{"compound": "interstitial H in amorphous In-Ga-Zn oxide (In:Ga:Zn = 1:1:4)", "system": "156-atom sample no. 1", "method": "HSE06 (relaxed in HSE06) + transition-state theory with r2SCAN prefactors", "remark": "a learned potential made the glass; the activation energy is too high, to judge by measurements", "lg(D / cm² s⁻¹) at 100 °C for q = +1": -15.4}
{"compound": "gallium zinc oxide (amorphous, 1 Ga per 5 Zn)", "system": "O atom (bonded to 1 Ga and 3 Zn; 3.34 Å from the defect) at interstitial H (charge -1; as a hydroxyl; nearest metals Zn at 2.5 Å, Zn at 2.5 Å, Zn at 2.8 Å, Zn at 2.9 Å and Ga at 3.0 Å)", "method": "DFT (r2SCAN)", "remark": "such values missed their lab check; a learned potential made the glass; metals trap two of the electrons, and in HSE06 such forms are almost never as stable as charge +1; includes a lasting rearrangement of the glass", "¹⁷O quadrupolar coupling constant C_Q [MHz]": 3.48, "electric-field-gradient (EFG) asymmetry η": 0.74}
{"compound": "amorphous SiO2 with 4.1 Si-CH3 per nm²", "system": "one impact of a neutral 15 eV Ar atom, incident along the normal, aimed at a point 0.1 Å from the highest Si atom, on a line that passes 1.28 Å from H 1.7 Å above the top and 1.40 Å from C 0.8 Å above the top, slab at 0 K", "method": "r2SCAN molecular dynamics", "remark": "not checked against measurements; the total energy wasn't well conserved; the error in the total energy is over a tenth of the energy lost; one trajectory, not a mean; a learned potential made the glass", "reflected Ar kinetic energy [eV]": 2.75, "reflected Ar energy as a percentage of its incident energy [%]": 18.3}
{"compound": "a single Sn adatom at a B step (with a triangular microfacet) of Pt(111)", "method": "RPBE", "remark": "the same calculation in r2SCAN+rVV10 missed its lab check on metal adatoms; the program warned about an electronic state", "adsorption energy at the step foot, relative to the free atom (negative = bound) [eV]": -4.795}
{"compound": "gas-phase dissociative ionization e⁻ + MgCl(NEt2) → Mg(NEt2)⁺ (rearranged) + Cl + 2 e⁻", "method": "CCSD(T)//ωB97X-D3(BJ)", "remark": "not checked against measurements", "reaction threshold energy from thermochemistry at 0 K [eV]": 11.47}
{"compound": "chlorine substituting for oxygen in amorphous InGaZnO₄", "system": "O position, pre-defect bond distances (Å): 1.97 (Zn), 2.01 (Ga), 2.11 (In), 2.54 (In)", "method": "HSE06 (relaxed in HSE06)", "remark": "a learned potential made the glass; not checked against measurements; one site in one model", "Fermi level, counted upwards from the conduction band minimum, at which the ion takes two electrons and parts into a neutral O vacancy and a distant ion (charge +1) [eV]": 0.11}
{"compound": "Ir(111) with no preadsorbed species", "system": "band of the antisymmetric C-H stretch of CH3 bonded to Ir (2 modes per cell) at the reacting site before the step Me* + H* → CH4 (earlier: CH4 dissociates at a bond to H), 1.0 nm² surface cell", "method": "rev-vdW-DF2", "average length of the stretching bonds [Å]": 1.100}
{"compound": "bare (110)-oriented tantalum surface", "system": "surface Ta atom (bonded to 10 Ta, and to O and C of the adsorbate; 0.1 Å above the adsorbate-free surface's top heavy atom) beside intact adsorbed acetylacetone (enol), surface coverage 0.81 nm⁻²", "method": "RPBE ΔSCF on r2SCAN+rVV10 geometries", "remark": "its lab check passed, but had no case like this", "binding energy of the Ta 4f7/2 photoemission line (zero at the Fermi level, calibrated using one measured line) [eV]": 22.19, "EB(Ta 4f7/2) − EB(substrate Ta 4f7/2) [eV]": 0.63}
{"compound": "gaseous SnCl2", "system": "name: tin dichloride", "method": "G0W0@ωB97X-D3(BJ)//ωB97X-D3(BJ)", "remark": "not checked against measurements", "binding energy of occupied level 2 counted down from the HOMO, degenerate levels counted once [eV]": 11.3, "binding energy of occupied level 3 counted down from the HOMO, degenerate levels counted once [eV]": 11.6, "binding energy of occupied level 4 counted down from the HOMO, degenerate levels counted once [eV]": 12.2, "binding energy of occupied level 5 counted down from the HOMO, degenerate levels counted once [eV]": 13.0, "binding energy of occupied level 6 counted down from the HOMO, degenerate levels counted once [eV]": 16.0, "binding energy of occupied level 7 counted down from the HOMO, degenerate levels counted once [eV]": 24.3}
{"compound": "HfZrO4", "space_group": "Pc", "system": "La on Zr's site next to a vacancy of O, on the O site with 1 Hf + 2 Zr neighbours at a mean 2.11 Å, net spin 1 μB at charge +2 and 0 μB at charge +1", "method": "DD-r2SCAN", "remark": "the host also self-traps holes; such values missed their lab check", "vertical excitation energy from the VBM to the defect level, initial charge state +2 [eV]": 2.23}
{"compound": "Si-H bond of Si(SiH₃)F₂-H, a model cluster for silicon, oxidized by aqueous peroxyacetic acid in the presence of HF", "system": "multi-step oxidation pathway, 3 extra explicit waters, 1 mol L⁻¹ pre-associated etchant", "method": "LC-ωPBE-D3(BJ)/SMD//B3LYP-D4", "remark": "this method missed its lab check; the change with temperature is unreliable", "log10 k (Eyring, per bond, k in s⁻¹, 80 °C, 1 M preassociated etchant)": -2.1}
{"compound": "the second transition state in the aqueous cleavage of the Si-O bond of Si(OSiH3)F2-OSiH3 (a cluster model of SiO2) by HF2⁻", "system": "6 further explicit waters, etchant at 1 mol/L, associative path; at this point: Si-F forms and H transfer", "method": "ωB97M-V/SMD//B3LYP-D4", "Si–O(leaving group) Wiberg bond index": 0.65, "intrinsic atomic orbital (IAO) charge on the Si center [e]": 1.97, "net atomic charge of the leaving O from IAO population analysis [e]": -1.03, "WBI of the forming Si–F bond": 0.10}
{"compound": "gallium monoarsenide", "system": "Cl_As, spin state with total moment 1 μB for defect charge +1 and 0 μB for defect charge 0", "method": "hybrid DFT (HSE06)", "remark": "one charge is never the lowest (negative U); such values missed their lab check", "Franck–Condon energy EFC in final charge state 0, from the ground-state geometry of initial charge state +1 [eV]": 0.71}
{"compound": "OH-terminated amorphous HfO₂ (6.7 OH nm⁻²)", "system": "intact adsorbed SnCl4, surface coverage 0.84 nm⁻²", "method": "r2SCAN on r2SCAN+rVV10 geometries", "remark": "one small patch, and a learned potential made the glass", "adsorption-induced vacuum level shift ΔE_vac (relative to the surface without adsorbate) [eV]": 1.37}
{"compound": "gaseous InH2(OSiMe3)", "system": "name: dihydrido(trimethylsiloxo)indium", "method": "binary-encounter-Bethe (BEB) theory on G0W0 levels//ωB97X-D3(BJ)", "remark": "not checked against measurements", "total ionization cross section at an incident electron energy of 100 eV [Å²]": 19.4, "total ionization cross section at an incident electron energy of 200 eV [Å²]": 15.5, "total ionization cross section at an incident electron energy of 500 eV [Å²]": 9.18, "total ionization cross section at an incident electron energy of 1000 eV [Å²]": 5.60}
{"compound": "4H-SiC", "space_group": "P63mc", "system": "Se on C's site, 4H polytype, charge +1, spin 1/2, on the hexagonal site of C, about Cs symmetry, nucleus: Si with 4 C at 1.87 to 1.90 Å, 3.14 Å from the atom with the most spin, mean of 2 alike", "method": "r2SCAN on HSE06 geometries", "remark": "rough, as it's sensitive to the k-mesh; the isotropic part lacks core polarization", "²⁹Si a_iso [MHz]": -20.5, "b(²⁹Si) (A∥ = a + 2b) [MHz]": -1.41}
{"compound": "indium zinc oxide (amorphous, 1 In per 3 Zn)", "system": "Zn atom (bonded to 4 O; 3.66 Å from the defect) at an O vacancy holding one H (charge -1; as H on metal; the missing O was bonded to 1 In and 3 Zn; nearest metals Zn at 1.5 Å, Zn at 1.9 Å, In at 2.2 Å, Zn at 2.7 Å and Zn at 2.9 Å)", "method": "HSE06 on r2SCAN geometries", "remark": "such values missed their lab check; a learned potential made the glass; it may ionize in a larger cell; metals trap two of the electrons, and in HSE06 such forms are almost never as stable as charge +1", "nuclear quadrupole coupling constant C_Q of ⁶⁷Zn [MHz]": 23.5}
{"compound": "sulfur-doped 2H-MoSe₂ (P63/mmc) at a doping concentration of 2.0×10²¹ cm⁻³ (6.25% of Se sites)", "system": "bulk layered host at its undoped r2SCAN+rVV10 lattice constants, regularly spaced neutral dopants, without spin-orbit effects", "method": "TASK on r2SCAN+rVV10 geometries", "remark": "the same calculation in HSE06 missed its lab check; other states lie between the host-like edges", "calculated energy gap change due to doping, between the band edges of host character [eV]": 0.014}
{"compound": "gallium zinc oxide (amorphous, 1 Ga per 1 Zn)", "system": "O atom (neighbours Ga at 1.86 Å (which has 4 O), Ga at 1.90 Å (4 O), Ga at 1.90 Å (4 O)), no defects, quench #3, broadening = 1 eV, energy calibrated to expt. ZnO peak", "method": "LAK with a full core hole on r2SCAN geometries", "remark": "such values missed their lab check; a learned potential made the glass", "O K-edge XANES onset energy at σ = 0.25 Mb [eV]": 533.03, "centroid energy of the O K-edge absorption spectrum between 528 and 548 eV [eV]": 538.62, "position of the 1st of 2 absorption peaks at the O K edge [eV]": 535.3, "O K-edge XAS peak position (peak 2 of 2) [eV]": 537.9}
{"compound": "β-Si₃N₄(0001) (6.0 NH₂/nm², 6.0 NH/nm²)", "system": "Hf atom (in a molecule with no bond to the surface; bonded to 4 O) of intact adsorbed Hf(OtBu)4, surface coverage 0.67 nm⁻²", "method": "PBEsol ΔSCF on r2SCAN+rVV10 geometries", "remark": "not checked against measurements; less sure for a transition metal in a compound", "core-level Hf 4f7/2 binding-energy shift (relative to Hf bonded to 4 O in gaseous Hf(OtBu)4) [eV]": -0.38}
{"compound": "aluminium nitride", "system": "Au_Al, spin state with total moment 1 μB for defect charge -1 and 0 μB for defect charge -2", "method": "DFT (r2SCAN)", "remark": "such values missed their lab check", "PL FWHM (0 K, electron capture, initial charge -1) [eV]": 0.42}
{"compound": "bilayer of GaSe-type GaInS2 (S-Ga-In-S from the bottom) sliding from AbbA BccB to AbbA CaaC stacking", "system": "stacking notation starts at the bottom, capitals mark anions", "method": "DFT-LDA", "remark": "not checked against measurements; the LDA lacks long-range dispersion", "interlayer binding energy (in AbbA BccB stacking) [meV/Å²]": 9.28}
{"compound": "indium zinc oxide (amorphous, 1 In per 5 Zn)", "system": "O atom (bonded to 4 Zn; 2.75 Å from the defect) at an O vacancy (charge +2; the missing O was bonded to 2 In and 2 Zn; nearest metals Zn at 2.3 Å, Zn at 2.4 Å, In at 2.4 Å, In at 2.7 Å and Zn at 2.9 Å)", "method": "HSE06 on r2SCAN geometries", "remark": "such values missed their lab check; a learned potential made the glass", "¹⁷O quadrupolar coupling constant C_Q [MHz]": 2.49}
{"compound": "dissociation of adsorbed SiH₂Cl₂ into adsorbed SiHCl₂ and H on the Cl-covered, Si-terminated TaSi₂(101̄2) surface (9.2 Cl nm⁻²)", "system": "supercell area of 1.53 nm²", "method": "rev-vdW-DF2", "remark": "the layer has a lower arrangement that the search missed; the barrier may be too high, as the path starts above the reactants' lowest state; the surface itself rearranges; counts from the reactant's rearranged layer; the top may be too high, as its layer is in a higher form than the reactant's; may include a further rebuilding of the surface; the layer is metastable", "stretched Si-H bond length in the TS geometry (bond breaking) [Å]": 1.85, "magnitude of the TS imaginary frequency with the slab atoms held fixed [cm^-1]": 829, "transition-state net Bader charge of the adsorbate [e]": -0.24, "ZPVE correction to the forward barrier height [eV]": -0.09}
{"compound": "SiH₂Cl(ads) on CoSi₂(111) (Si-term., 3.6 CO/nm² preadsorbed)", "system": "supercell area of 1.12 nm²", "method": "rev-vdW-DF2", "d_min(Si–Co), adsorbate Si to surface Co [Å]": 2.33, "shortest Si-Si bond length at the adsorbate/surface interface [Å]": 2.82, "Si-H bond length of the adsorbed species [Å]": 1.50, "Si-Cl bond length of the adsorbed species [Å]": 2.12}
{"compound": "HCOOH on bare TiN(111) (Ti termination)", "system": "undissociated, 1.08 molecules/nm²", "method": "r2SCAN+rVV10", "remark": "the slab's magnetism is unchecked; the slab's magnetism is probably much exaggerated; at best metastable, as a reacted form is lower in r2SCAN+rVV10", "substrate deformation energy E_def,sub [eV]": 0.10, "E(adsorbate in adsorbed geometry) − E(relaxed free adsorbate) [eV]": 3.69, "interaction energy between the distorted adsorbate and distorted surface [eV]": -6.87, "Ec^nl contribution to E_ads [eV]": -0.30, "adsorption ΔZPE [eV]": -0.01, "largest harmonic wavenumber of the adsorbed species [cm^-1]": 3617}
{"compound": "carbon-bridged OSG (SiCOH) with bridging CH₂:O = 1:3 (model Si₃₂C₁₆O₄₈H₃₂)", "system": "reaction Si-C + H2S → Si-SH + H-C of one molecule with one Si-C bond, at a typical Si–C linkage of 1.86 Å, target Si bonded to 2 O and 2 C, leaving C to 2 H and 2 Si, with Si–C–X angles of 107°, 110° and 115°", "method": "r2SCAN on r2SCAN+rVV10 geometries", "remark": "not checked against measurements; the glass is a bond-switching model", "pre-reactive complex energy relative to the separated reactants (free molecule and empty glass) [eV]": -0.18}
{"compound": "the reaction Cu(hfac)* → Cu(CF3C(O)CC(CF3)O)* + H* on Al/Cu-terminated θ-CuAl2(101)", "system": "hfac: hexafluoroacetylacetonate", "method": "harmonic transition-state theory on RPBE//rev-vdW-DF2", "remark": "the barrier may be too low, as DFT didn't follow the whole path", "log10 kf(200 °C) in s⁻¹": -4.7, "log10 kf(300 °C) in s⁻¹": -1.4, "log10 kf(400 °C) in s⁻¹": 0.8, "log10(k_rev/s⁻¹) at 300 °C, per site at unit coverages": 1.1}
{"compound": "freestanding Hf₀.₅Zr₀.₅O₂ membrane with (111) faces and 6 cation layers, derived from the polar oIII polymorph (Pca2_1)", "system": "polar axis c, Hf and Zr in alternating planes, 1×2 cell, with 2 OH⁻ on the positive face and 2 H⁺ on the negative face, doped with 2 La for Hf and 1 O vacancy per 91 Å² cell, dopants in the outermost cation layer at the positive face", "method": "r2SCAN+rVV10", "remark": "not checked against measurements; includes a lasting rearrangement of the host", "effective coordination number averaged over La sites": 6.1, "average bond length d_avg at the La site [Å]": 2.439, "mean net atomic charge of La from Bader analysis [e]": 2.19, "shortest La–La distance [Å]": 7.25, "d_min(La–V_O) [Å]": 3.34, "average change in bond vectors far from the dopants [Å]": 0.00}
{"compound": "fluorinated (101̄0) facet of wurtzite-phase ZnO carrying 11.9 F per square nanometre", "system": "ligand transfer F* + SiBr(CH3)3 → Br* + SiF(CH3)3, which hands Br to a top Zn atom (originally bonded to 4 F and 1 O), 1.34 nm² supercell", "method": "RPBE//r2SCAN+rVV10", "remark": "not checked against measurements; the surface is metastable, as it has a lower form", "energy of the lowest-energy bound state located relative to the separated reactants [eV]": -0.51, "energy of the separated products relative to the most strongly bound state found [eV]": -0.34}
{"compound": "a-Nb₂O₅", "system": "reaction Nb-O + H2S → Nb-SH + H-O of one molecule with one Nb-O bond, one bond selected for low E_product, r = 1.83 Å, θ(Nb–O–Nb) = 109°, nearest neighbors of attacked Nb: 5 O, of leaving O: 2 Nb", "method": "rev-vdW-DF2 on r2SCAN+rVV10 geometries", "remark": "the same calculation in r2SCAN+rVV10 missed its lab check on reaction energies; a learned potential made the glass; other bonds change too; the search is unsure in glasses with a metal; the attacked bond doesn't fully break", "overall reaction energy from the free gas molecule and guest-free glass to the product (negative if downhill) [eV]": -0.54}
{"compound": "amorphous multicomponent oxide with In, Ga and Zn cations in a mole ratio of 1:3:6", "system": "O atom (of a hydroxyl; neighbours Zn at 1.97 Å (which has 4 O), Zn at 2.10 Å (3 O), Zn at 2.12 Å (4 O); H at 0.973 Å; 0.97 Å from the defect) at interstitial H (charge -1; as a hydroxyl; nearest metals Zn at 2.6 Å, Zn at 2.7 Å, Zn at 2.9 Å, Ga at 3.0 Å and In at 3.2 Å)", "method": "HSE06 ΔSCF on r2SCAN geometries", "remark": "a learned potential made the glass; it may ionize in a larger cell; metals trap two of the electrons, and in HSE06 such forms are almost never as stable as charge +1; without the cell's charged background, about 0.2 eV higher per unit of positive charge", "O 1s core-level shift (CLS) from the mean O binding energy in the pristine film [eV]": 0.60}